Within RPBE on rescaled rev-vdW-DF2 geometries, the surface-bound F atom on the Al-terminated Al3Ti(110) slab (most favorable site, 1.4 F atoms nm⁻²) (remark: the same calculation in rev-vdW-DF2 missed its lab check on pure metals) is found to have a ΔE_ads(F) referenced to HF(g) − ½ H2(g), exothermic negative of -1.26 eV.